Simulation summary

With r2SCAN+rVV10, we obtain for one Kr atom in Si<sub>3</sub>N<sub>4</sub> in the amorphous state (transition-state structure in the ring of 6 Si and 6 N forming one cell's limiting constriction, whose centre lies 1.71 Å from the nearest atom of the undistorted network, shortest contact 2.45 Å from guest Kr to host N) (remark: a learned potential made the glass; bonds of the glass change) a Bader charge of Kr of -0.09 e, a largest displacement of an atom of the glass of 0.77 Å and a strain energy of the glass of 3.79 eV. With r2SCAN+rVV10, we obtain for one Kr atom in reduced-density amorphous SiO<sub>2</sub> (transition-state structure in the ring of 9 Si and 9 O forming one cell's limiting constriction, whose centre lies 2.76 Å from the nearest atom of the undistorted network, shortest contact 2.98 Å from guest Kr to host O) (remark: the glass is a bond-switching model) a Bader charge of Kr of 0.02 e, a largest displacement of an atom of the glass of 0.24 Å and a strain energy of the glass of 0.11 eV. With r2SCAN+rVV10, we obtain for one Kr atom in HfSiO<sub>4</sub> in the amorphous state (bottleneck in one glass cell, saddle-point geometry, ring composition 3 Hf + 4 Si + 7 O, center-to-nearest-atom distance 1.6 Å in the unperturbed host, shortest contact r(Kr···O) = 2.69 Å) (remark: a learned potential made the glass) a Bader charge of Kr of 0.04 e, a largest displacement of an atom of the glass of 1.14 Å and a strain energy of the glass of 1.83 eV. With r2SCAN+rVV10, we obtain for one Kr atom in amorphous SiOC (9 at.% C, no H, modeled as Si<sub>42</sub>C<sub>10</sub>O<sub>64</sub>) (bottleneck in one glass cell, saddle-point geometry, ring composition 12 Si + 1 C + 11 O, center-to-nearest-atom distance 2.78 Å in the unperturbed host, shortest contact r(Kr···O) = 2.90 Å) (remark: the glass is a bond-switching model) a Bader charge of Kr of 0.02 e, a largest displacement of an atom of the glass of 0.14 Å and a strain energy of the glass of 0.05 eV. Calculations on one Kr atom in OSG (SiCOH) with two methyl groups per three Si atoms (modeled as Si<sub>27</sub>C<sub>18</sub>O<sub>45</sub>H<sub>54</sub>) (TS geometry at one supercell's bottleneck, centred 1.78 Å from the nearest atom of the empty host, with a closest Kr–H contact of 2.72 Å) with r2SCAN+rVV10 (remark: the glass is a bond-switching model; one of the path's saddles is unconfirmed, so the barrier may be too low) yield a Bader charge of Kr of 0.01 e, a largest displacement of an atom of the glass of 1.53 Å and a strain energy of the glass of 0.29 eV. With r2SCAN+rVV10, we obtain for one Kr atom in organosilicate glass (SiCOH) with 25% of its bridges as Si-CH<sub>2</sub>-Si (Si<sub>32</sub>C<sub>16</sub>O<sub>48</sub>H<sub>32</sub> model) (transition-state geometry, one cell's bottleneck, ring composition 8 Si, 3 C, 5 O, center 1.83 Å from the nearest unperturbed host atom, shortest guest–host distance 2.37 Å (Kr–H)) (remark: the glass is a bond-switching model) a Bader charge of Kr of 0.02 e, a largest displacement of an atom of the glass of 0.94 Å and a strain energy of the glass of 0.48 eV.